Simulation summary

orthorhombic LaYO3, -1.2% equibiaxial strain in (001); r2SCAN; ε(0) 45.0; vs expt.: LaYO3 (Pnma): static permittivity = 29 (film, La2O3 and Y2O3 combined 1:1)